Calculated properties

crystal & symmetry & method & remark & transverse speed of sound in a polycrystal [km/s] & elastic Debye temperature [K] \\
\hline
NbPd2Cu & P4/mmm & HISS & doubtful: it relaxed to a cell whose proportions differ from the given one's by over 8% & 1.911 & 259.7 \\
Y6SbAs3Se2 & C2, no. 5 & PET-OMat-S (machine-learned potential) & - & 2.796 & 314.2 \\
FeCo5Al3Si3 & Imm2, no. 44 & MACE-MPA-0 (machine-learned potential) & - & 4.198 & 630.8 \\
In2GaAl2As5 & I-4m2, no. 119 & GGA-PBEsol & - & 2.638 & 299.9 \\
B5N4Sb & I-4 & GFN1-xTB (tight binding) & - & 5.802 & 960.7 \\
TiIr & Cmmm, no. 65 & GGA-PBEsol & - & 2.444 & 335.0 \\
BaAgAuF6 & C2, no. 5 & GGA-PBEsol & - & 1.280 & 167.0 \\
Nb6C2N & P312, no. 149 & MACE-MPA-0 (machine-learned potential) & - & 3.148 & 437.5 \\